Computed values

SnPd2Y, thin film exposing the (110) face, approximately 7 Å thick, with Rh on the outermost Pd sites | rev-vdW-DF2 | work function Φ 3.87 eV